DFT results

orthorhombic CsPbPS4 in Pnma, #62 was studied in r2SCAN+rVV10, where its VB1–VB2 splitting equals 0.00 eV.
triclinic C22H15NOS in P-1, #2 was studied in r2SCAN+rVV10, where its VB1–VB2 splitting equals 0.07 eV.
triclinic C13H3BBr6F2N2S in P-1, #2 was studied in r2SCAN+rVV10, where its VB1–VB2 splitting equals 0.11 eV.
FrAg2CuSe2 in C2/m was studied in r2SCAN+rVV10, where its VB1–VB2 splitting equals 0.08 eV.
Within r2SCAN+rVV10, orthorhombic K2LiBaBr5 in Cmc2_1, #36 is found to have a VB1–VB2 splitting of 0.00 eV.
rhombohedral KAg2RhF6 in R-3, #148 was studied in r2SCAN, where its VB1–VB2 splitting equals 0.00 eV.
Within r2SCAN+rVV10, tetragonal CsRbK2OBr2 in I4mm, #107 is found to have a VB1–VB2 splitting of 0.00 eV.
Within r2SCAN+rVV10, monoclinic Tl2PrYSe4 in P2/m, #10 is found to have a VB1–VB2 splitting of 0.88 eV.
monoclinic Sr2(PO4)I in P2_1/c, #14 was studied in r2SCAN, where its VB1–VB2 splitting equals 0.00 eV.
Within r2SCAN+rVV10, Na2TlInCl6 in R3 is found to have a VB1–VB2 splitting of 0.78 eV.
Within r2SCAN, orthorhombic BaInF5 in P2_12_12_1, #19 is found to have a VB1–VB2 splitting of 0.00 eV.
Within r2SCAN+rVV10, triclinic C9H5N3S in P-1, #2 is found to have a VB1–VB2 splitting of 0.04 eV.